Simulation summary

DFT (r2SCAN) predicts that a neutral V(As) center in Sr4As2Te (space group I4_1/amd, tetragonal) (28 atoms per supercell) has an average outward displacement of the defect's nearest neighbors of 0.038 Å and a largest atomic shift in the host crystal of 0.112 Å.
DFT (r2SCAN) predicts that a neutral Al(Cr) center (site 2 of 2) in ScCr2AlS6 (space group R3, rhombohedral) (30 atoms per supercell) has an average outward displacement of the defect's nearest neighbors of 0.001 Å and a largest atomic shift in the host crystal of 0.024 Å.